crystal & space group & system & theory & remark & result \\
\hline
monoclinic ordered W$_{0.25}$Mo$_{0.75}$O$_3$ & Pm, #6 & +2.4% biaxial (001) strain at constant perpendicular cell length & rev-vdW-DF2 & - & calculated smallest direct gap 2.559 eV \\
antiperovskite Ca3SnO & Pm-3m & +1.5% biaxial strain in the (001) plane, other dimensions held & GGA-PBE & without LO-TO splitting & highest zone-center phonon 279 cm-1 \\